Crystal, Space group, System, Theory, Remark, Surface energy [J/m²]
ordered Bi2Se0.5Te2.5, #12, "(010) slab, film 6.5 angstroms in thickness", SevenNet-0 (machine-learned potential), -, 0.28
CuNb2O6, P-1, "(100) surface, 10.9 Å film", GGA-PBEsol, not the ground state, 0.74
Rb2CuCl2Br2, #64, "(001) slab, film 3.6 angstroms in thickness", r²SCAN, -, 0.15
MgGeN2 (magnesium germanium nitride), #14, "(001) slab, film 8.3 angstroms in thickness", HSE, -, 2.03